Calculated properties

With r2SCAN+U, we obtain for FePt2SbO8 (Immm) a formation energy of -1.20 eV/atom.
Calculations on Rh3VO6 (R3) with r2SCAN+U yield a formation energy of -1.36 eV/atom.
With r2SCAN+U, we obtain for Fe4O5 (Cmcm) a formation energy of -1.54 eV/atom.
With DFT-PBEsol, we obtain for half-Heusler ZrPtSn a formation energy of -1.05 eV/atom.